zircon-type ZrSiO$_4$, F$_{\mathrm{O}}$–P$_{\mathrm{Si}}$ pair, Cs-symmetric defect, net charge 0
functional: RPBE at r²SCAN's lattice
mean P–O distance (defect P to 3 O neighbours): 1.596 Å
defect bond length d_F-Zr (shortest): 2.080 Å